- bare W(110) slab, Cl atom (in Cl3Si; bonded to Si) of the adsorbed product of the step SiCl4 → SiCl3* + Cl*, coverage 0.88 per nm²: r2SCAN ΔSCF on r2SCAN+rVV10 geometries (remark: not checked against measurements; the product may have lower forms) Cl 2p3/2 BE shift, initial-state part (adsorbate-free surface WF added, reference: Cl bonded to Si in gas-phase SiCl4) -0.36 eV
- ZnTe (space group F-43m) doped with 2.8×10²⁰ cm⁻³ Ga occupying 1.56% of the Zn sublattice, periodic array of neutral dopants, at the undoped r2SCAN+rVV10 lattice: DFT (r2SCAN) (remark: not checked against measurements) mean stress-free linear lattice strain 0.105 %, linear lattice strain per unit dopant concentration 3.77 Å³, calculated energy gap change attributable purely to doping-induced lattice strain -0.016 eV
- Al7BN8 in Cm, rhenium at the aluminum position (Re_Al), an ordered alloy, on the 4b site with 4 N neighbours at a mean 1.90 Å: hybrid DFT (HSE06) (remark: a charge may not be stable; the carriers may be the host's own) lowest stable net charge -3 e
- wurtzite AlN, beryllium at the aluminum position complexed with a missing nitrogen atom (Be_Al–v_N), charge -1, Cs symmetry: PBEsol at r2SCAN's lattice average distance between the defect Be atom and 3 neighboring N atoms 1.715 Å
- am-Ga2O3, Ga atom (bonded to 4 O; 2.46 Å from the defect) at interstitial H (charge +1; as a hydroxyl; nearest metals Ga at 2.4 Å, Ga at 2.5 Å, Ga at 2.5 Å, Ga at 2.6 Å and Ga at 3.0 Å): HSE06 on r2SCAN geometries (remark: such values missed their lab check; a learned potential made the glass) ⁷¹Ga quadrupole coupling C_Q (eQV_zz/h) -7.8 MHz
- hydroxyl-covered anatase TiO2(001) with a terminal OH density of 4.7 × 10¹⁴ cm⁻², surface Ti atom (bonded to 6 O; 1.5 Å below the adsorbate-free surface's top heavy atom) beside the adsorbed product of the step O-Ti(OMe)3* + H2O → O-Ti(OH)(OMe)2* + MeOH (earlier: Ti(OMe)4 monomer binds at O-H and loses OMe as MeOH), coverage 0.78 per nm²: r2SCAN ΔSCF on r2SCAN+rVV10 geometries (remark: its lab check passed, but had no case like this; the real surface's full reconstruction is left out; the product may have lower forms; less sure for a transition metal in a compound) Ti 2p3/2 BE shift from the substrate signal 0.02 eV, initial-state contribution to the substrate-referenced titanium 2p3/2 binding-energy shift -0.16 eV, final-state (screening) contribution to the Ti 2p3/2 binding energy shift from the substrate line 0.18 eV
- 4-atom Bi cluster on the bare, p(2×2)-reconstructed Si(100) surface with buckled dimers, lowest form found, unreacted with the surface: DFT (PBEsol) (remark: the same calculation in r2SCAN+rVV10 missed its lab check) per-atom dissociation energy of the supported cluster into isolated adatoms 0.64 eV, energy required to detach a single atom from the cluster onto the bare surface as an isolated adatom 0.70 eV, per-atom atomisation energy of the adsorbed cluster into gas-phase atoms, leaving the clean slab 3.52 eV, energy cost of dividing into two surface-bound clusters with 2 and 2 atoms -0.74 eV
- amorphous In-Ga-Zn oxide (In:Ga:Zn = 2:1:2), O atom (bonded to 1 In, 1 Ga and 2 Zn; 3.70 Å from the defect) at interstitial H (charge +1; as a hydroxyl; nearest metals Zn at 2.5 Å, In at 2.7 Å, Zn at 2.7 Å, In at 2.8 Å and In at 3.5 Å): LAK on r2SCAN geometries (remark: such values missed their lab check; a learned potential made the glass; includes a lasting rearrangement of the glass) ¹⁷O quadrupole coupling C_Q (eQV_zz/h) -1.99 MHz